{"compound": "InGaZnO4 in the amorphous phase", "system": "O atom (bonded to 2 In and 2 Ga at 2.06 to 2.42 Å), defect-free, melt-quenched sample 1", "method": "HSE06 on r2SCAN geometries", "remark": "such values missed their lab check; a learned potential made the glass", "¹⁷O NMR quadrupolar coupling parameter C_Q [MHz]": 3.70}